monoclinic hafnium dioxide (space group P2$_1$/c, monoclinic), interstitial gold, net spin 0 μB at charge +3 and 1 μB at charge +2 | r2SCAN meta-GGA (remark: one charge is never the lowest (negative U); this method missed its lab check) | (3+/2+) CTL above the VBM: 1.45 eV | (3+/2+) CTL below the CBM: 3.13 eV